formula; space group; system; method; remark; result
Nb₃CrAl₂C₂ (niobium chromium aluminum carbide); P3m1, No. 156; (112̄0)-oriented surface, 6.1-Å-thick slab; r2SCAN meta-GGA; -; "electronic density of states near the Fermi level (within about 0.2 eV) 0.542 states/eV per atom; DOS spin polarization near EF 8.04 %; largest on-site spin moment 2.643 μ_B"
Ti₅FeN₆ (titanium iron nitride); C2/m, No. 12; (010)-oriented surface, 13.4-Å-thick slab; DFT (PBEsol); not the ground state; electron work function 3.5 eV